When MgSnS<sub>2</sub> (space group P4/nmm) (on the lattice of MgSnSe2) is calculated with r2SCAN meta-GGA, the median optical transition energy is 3.776 eV.
When Tl4HClBr2 (space group P2/m) (on the lattice of Cs4HClBr2) is calculated with HSE06 hybrid DFT (remark: doubtful), the hole effective mass (harmonic mean over directions) is 1.053 m0.
When Ta4CoFe3 (space group I4/mmm) is calculated with DFT (PBEsol), the ρ<sub>calc</sub> is 14.18 g cm⁻³, the mean nearest-neighbor separation is 2.615 angstrom, the lattice parameter a is 4.287 angstrom, the cell parameter along the c axis is 24.21 angstrom and the average Co-site bond length (8 nearest neighbors) is 2.628 angstrom.
We ran HSE06 hybrid DFT on K<sub>2</sub>CdGe (space group Cmcm) (at 1 GPa) and found that its theoretical minimum direct band gap is 0.706 eV.
When C18H16N2O4 (space group P-1) (at 3 GPa) is calculated with rVV10, the lowest ω<sub>opt</sub>(Γ) (< 0 if imaginary) is 75.38 cm⁻¹.
We ran B3PW91 on Pb<sub>2</sub>Mg<sub>4</sub>SSe<sub>5</sub> (space group P3m1) (on the lattice of Pb2Cd4SSe5) and found that its theoretical minimum direct band gap is 2.378 eV.
We ran TASK on SnTiBr<sub>6</sub> (space group C2/m) and found that its theoretical band-gap energy is 1.1 eV.
We ran DFT (PBEsol) on YS<sub>2</sub> (space group P2<sub>1</sub>/c) and found that its Hill shear modulus is 51.51 GPa, its VRH Young's modulus is 129.7 GPa, its Hill-averaged Poisson ratio is 0.259, its polycrystalline P-wave velocity is 6.012 km s⁻¹, its speed of sound (shear waves, polycrystal) is 3.427 km s⁻¹ and its elastic Debye temperature θ<sub>D</sub> is 422.6 K.
When CaCrCoC2 (calcium chromium cobalt carbide) (space group I-4m2, tetragonal) (ferromagnetic alignment) is calculated with rVV10 (remark: doubtful), the highest spin moment of any atom is 0.360 Bohr magnetons.
When Ag<sub>7</sub>Bi<sub>3</sub> (space group C2/m) is calculated with HSE06 hybrid DFT, the formation energy from the elements is 0.1 eV atom⁻¹.
When Sc<sub>5</sub>Rh<sub>4</sub>Cu (space group P4/mmm) (+1.5% shear strain between [100] and [001]) is calculated with r2SCAN meta-GGA, the mean nearest-neighbor separation is 2.774 angstrom, the minimum first-shell distance around Sc is 2.770 angstrom and the largest Sc–ligand distance in the first coordination shell is 2.823 angstrom.
We ran DFT (PBEsol) on Fe<sub>2</sub>Pt<sub>2</sub>MnNi<sub>2</sub> (space group C2/m) and found that its average volume per atom is 12 Å^3/atom.
We ran MACE-MPA-0+D3(BJ) (machine-learned potential) on 1T-Sc<sub>2</sub>CCl<sub>2</sub> (space group P-3m1) and found that its formation energy from the elements is -1.7 eV atom⁻¹.
When Ti3Rh6SnPb2 (space group Immm) is calculated with vdW-DF3-opt1 (remark: doubtful: it includes the strain energy of another functional's geometry), the formation energy from the elements is -0.5 eV atom⁻¹.
When Co<sub>3</sub>Ni (space group P6<sub>3</sub>/mmc) (at 8 GPa) is calculated with DFT-LDA, the magnetic moment per atom is 1.3 μB per atom.
When Pt<sub>3</sub>CuSn<sub>6</sub> (space group R-3m) is calculated with SCAN+rVV10, the theoretical band-gap energy is 0.0 eV.
We ran HSE06 hybrid DFT on PbBeZn<sub>2</sub>Te<sub>4</sub> (space group P3m1) and found that its theoretical band-gap energy is 1.0 eV.
We ran SevenNet-l3i5 (machine-learned potential) on Cs<sub>2</sub>LiFeCl<sub>6</sub> (space group Fm-3m) (remark: not the ground state) and found that its polycrystalline P-wave velocity is 3.364 km s⁻¹, its speed of sound (shear waves, polycrystal) is 1.682 km s⁻¹ and its elastic Debye temperature θ<sub>D</sub> is 186.8 K.
We ran PET-OMat-S (machine-learned potential) on Ni<sub>6</sub>Cu<sub>5</sub>Al (space group Immm) (-2% uniaxial strain along [010]) and found that its average volume per atom is 11 Å^3/atom.
When Cs<sub>2</sub>Ca<sub>2</sub>AsSb (space group P4mm) (on the lattice of Cs2Sr2AsSb) is calculated with DFT (PBEsol), the electron effective mass is 0.20 m0.
We ran rev-vdW-DF2 on Zr2TiHfS8 (space group P-3m1) and found that its ρ<sub>calc</sub> is 4.300 g cm⁻³, its mean nearest-neighbor separation is 2.527 angstrom, its lattice parameter a is 3.586 angstrom, its cell parameter along the c axis is 23.07 angstrom and its average Hf-site bond length (6 nearest neighbors) is 2.537 angstrom.
When BaSc<sub>2</sub>Te<sub>4</sub>O<sub>12</sub> (space group P-1) (-2.4% uniaxial strain along [100]) is calculated with HSE06 hybrid DFT, the theoretical band-gap energy is 4.7 eV.
We ran WC on NaAuTe<sub>2</sub> (space group C2/m) (+1% biaxial strain in the (001) plane) and found that its average volume per atom is 32 Å^3/atom.
We ran HSE06 hybrid DFT on TiTaNi2Al4 (space group Pmm2) and found that its formation energy from the elements is -0.3 eV atom⁻¹.
When In<sub>7</sub>GaP<sub>2</sub>As<sub>6</sub> (space group Pmm2) (+2% biaxial strain in the (001) plane, other dimensions held) is calculated with DFT (PBEsol), the energy relative to the unstrained structure is 8.162 meV per atom and the mean in-plane stress σ<sub>∥</sub> (positive = tensile) is 2.363 GPa.
We ran DFT (PBEsol) on Be<sub>3</sub>CdCu<sub>3</sub>S<sub>7</sub> (space group R3m) and found that its D(E) averaged from about 0.4 eV below to about 0.4 eV above E<sub>F</sub> is 0.431 states/eV per atom.
We ran HSE06 hybrid DFT on CsK<sub>2</sub>RhO<sub>2</sub> (space group I4/mmm) (+3% biaxial strain in the (001) plane) and found that its (001) out-of-plane strain is -2.060 %.
We ran HSE06 hybrid DFT on KMn2Cl7 (space group Cmmm) (remark: not the ground state) and found that its formation energy from the elements is -1.3 eV atom⁻¹.
When Na<sub>2</sub>CdBr<sub>4</sub> (space group Cmmm) (-0.75% uniaxial strain along [001]) is calculated with DFT-LDA, the energy relative to the unstrained structure is 0.187 meV per atom and the σ<sub>uniaxial</sub> (tensile > 0) is -0.273 GPa.
When CuAs<sub>2</sub>O<sub>6</sub> (space group P-1) (on the lattice of CuV2O6) is calculated with r2SCAN meta-GGA, the magnetic moment per atom is 0.1 μB per atom.
We ran r2SCAN meta-GGA on BaPbSn2O6 (space group Amm2) and found that its lattice parameter a is 4.128 angstrom, its lattice constant b is 8.256 angstrom, its cell parameter along the c axis is 8.208 angstrom, its ρ<sub>calc</sub> is 8.049 g cm⁻³, its mean nearest-neighbor separation is 2.176 angstrom and its minimum first-shell distance around Ba is 2.820 angstrom.
When Pd8Sn2Bi (space group C2/m) is calculated with r2SCAN+SOC (remark: doubtful: it includes the strain energy of another functional's geometry), the formation energy from the elements is -0.4 eV atom⁻¹.